{"formula": "monoclinic HfO2", "case": "pair made of S replacing O and a H interstitial defect (S_O–H_i), charge 0, spin 1/2, on the O site with 3 Hf at a mean 2.08 Å, about C1 symmetry, nucleus: Hf with 6 O at 2.05 to 2.26 Å, 1 H at 2.36 Å and 1 S at 2.57 Å, 2.36 Å from the atom with the most spin", "xc": "PBEsol on HSE06 geometries", "remark": "this charge is never the stable one; the isotropic part lacks core polarization", "isotropic ¹⁷⁷Hf hyperfine coupling a [MHz]": -6.79, "axial ¹⁷⁷Hf hyperfine coupling b (A∥ = a + 2b) [MHz]": -0.49}
{"formula": "HfZrO4", "sg": "Pc", "case": "pair made of F replacing O and W replacing Hf (F_O–W_Hf), polar orthorhombic phase, Hf and Zr in alternate (001) planes, charge +1, spin 1, on the O site with 2 Hf and 1 Zr at a mean 2.11 Å, about C1 symmetry, nucleus: Hf with 7 O at 2.03 to 2.24 Å, 3.42 Å from the atom with the most spin", "xc": "r2SCAN on HSE06 geometries", "remark": "hardly checked against measurements for such a metal; the isotropic part lacks core polarization", "isotropic ¹⁷⁷Hf hyperfine coupling a [MHz]": 9.40, "axial ¹⁷⁷Hf hyperfine coupling b (A∥ = a + 2b) [MHz]": 0.41}
{"formula": "zircon-type HfSiO4", "case": "pair made of Al replacing Si and a vacant O site (Al_Si–Va_O), charge 0, spin 1/2, about Cs symmetry, nucleus: Hf with 8 O at 2.11 to 2.28 Å, 3.63 Å from the atom with the most spin", "xc": "r2SCAN on HSE06 geometries", "remark": "the isotropic part lacks core polarization", "isotropic ¹⁷⁷Hf hyperfine coupling a [MHz]": 23.7, "axial ¹⁷⁷Hf hyperfine coupling b (A∥ = a + 2b) [MHz]": 1.39}